| compound | space group | system | method | remark | result |
|---|---|---|---|---|---|
| Ba3 O9 Sn1 Ti2 | Cmmm | pressurized to 10 GPa | r2SCAN meta-GGA | doubtful | hole mass (harmonic mean over directions) 1.192 m_e |
| Ga1 In2 N4 Y1 | Pm | - | GGA-PBEsol | - | hole mass (harmonic mean over directions) 1.926 m_e |
| Mg2ZnO3 | P-3m1 | -1.6% uniaxial strain along [0001] | r2SCAN meta-GGA | - | hole mass (harmonic mean over directions) 1.121 m_e; energy relative to the unstrained cell 2.425 meV/atom; uniaxial stress, positive in tension -5.088 GPa |
| SnSiO4 | C2221 | - | GGA-PBE | - | hole mass (harmonic mean over directions) 4.083 m_e; shear modulus (Hill average) 17.34 GPa; Young's modulus (Hill average) 36.55 GPa; Poisson's ratio (Hill average) 0.054; longitudinal speed of sound in a polycrystal 3.317 km/s; transverse speed of sound in a polycrystal 2.277 km/s |
| SrCaTi2O6 | Cmmm | on the lattice of SrCaZr2O6 | r2SCAN meta-GGA | doubtful | hole mass (harmonic mean over directions) 1.296 m_e |
| K2TeCl6 | P21/c | - | GGA-PBEsol | - | hole mass (harmonic mean over directions) 2.643 m_e |
| rutile-type CaBr2 | P42/mnm | at 2 GPa | r2SCAN meta-GGA | - | hole mass (harmonic mean over directions) 1.546 m_e |
| ordered PbHf0.5Ti0.5O3 | P4/mmm | - | PBE+U | - | hole mass (harmonic mean over directions) 0.452 m_e |
| ordered WSe1.5S0.5 | - | two-dimensional crystal, +1% uniaxial strain along the shortest lattice vector | GFN1-xTB (tight binding) | - | hole mass (harmonic mean over directions) 0.768 m_e; energy relative to the unstrained cell 1.010 meV/atom; uniaxial stress, positive in tension 1.036 N/m |
| ordered Hg0.5Zn0.5S | P3m1 | - | GGA-PBEsol | - | hole mass (harmonic mean over directions) 0.172 m_e; shear modulus (Hill average) 22.31 GPa; Young's modulus (Hill average) 60.20 GPa; elastic constant C11 91.12 GPa; elastic constant C12 50.83 GPa |
| ordered Cd1.5Mg0.5SnO4 | Pm | +2% biaxial strain parallel to (100), zero out-of-plane strain | PW91 | doubtful | hole mass (harmonic mean over directions) 4.553 m_e |
| ordered PbZr0.5Ti0.5O3 | Pmm2 | - | vdW-DF-cx | doubtful | hole mass (harmonic mean over directions) 0.508 m_e |